Computed values

Task: estimate the rev-vdW-DF2 result for Ru(0001) with adsorbed Ru(PF3)3 (remark: some starts fell apart, so it may be short-lived).
Answer: shortest bond from adsorbate Ru to surface Ru 2.67 Å, Ru-P bond length within the adsorbate 2.20 Å and F-P bond length within the adsorbate 1.58 Å